{"formula": "cubic Co (cobalt)", "sg": "Pm-3n, cubic", "measured": "Co (phase not stated): ordered moment = 1.71 μB (for Co, net of 3d and 4s parts, neutron diffraction)", "xc": "GGA-PBEsol", "density of states within about 0.2 eV of the Fermi energy [states/eV per atom]": 1.160, "near-EF spin polarization [%]": -75.19, "largest local magnetic moment (spin contribution) [Bohr magnetons]": 1.746}
{"formula": "rhombohedral NiPtO3", "sg": "R-3, rhombohedral", "xc": "LDA", "magnetization M [μB/atom]": 0.00}
{"formula": "Al2SeSH2", "sg": "P1", "xc": "MACE-MPA-0+D3(BJ) (machine-learned potential)", "heat of formation [eV/atom]": -0.55}
{"formula": "orthorhombic In3Ga2AsP4", "sg": "Imm2, orthorhombic", "xc": "r²SCAN", "effective mass of electrons [m₀]": 0.08}